Calculated properties

PuCaNa2Se4 (P2/m, monoclinic) by r2SCAN+rVV10 => average net Bader charge per Na atom 0.86 e, average net Bader charge per Ca atom 1.49 e, average net Bader charge per Pu atom 1.84 e, average net Bader charge per Se atom -1.26 e
Rb2SiOSe2 (C2/m, monoclinic) by r2SCAN+rVV10 shifted to the HSE06 gap => photon energy hν at the 1 per micron onset of direct absorption 4.07 eV, calculated excess of the optical onset over the energy gap 0.26 eV, photon energy hν at the 10 per micron onset of direct absorption 4.67 eV, absorption coefficient at 589 nm from direct transitions 0.00 per μm, ideal solar cell efficiency η (thickness L = 0.5 μm, direct absorption) 0.0 %
Mn2AgAu8 (C2/m) by r²SCAN (remark: metallic, and in good metals electrons carry most of the heat) => K/μ 4.55, longitudinal sound velocity 3.32 km s⁻¹, shear wave velocity 1.37 km s⁻¹, v_m 1.55 km s⁻¹, Debye characteristic temperature 179 K, minimum lattice thermal conductivity 0.51 W m-1 K-1
Os4Lu3Si13 (Pm-3n, cubic) by r²SCAN => real permittivity ε′ at 633 nm 18, absorptive part ε_2 of the complex permittivity for 633 nm light 19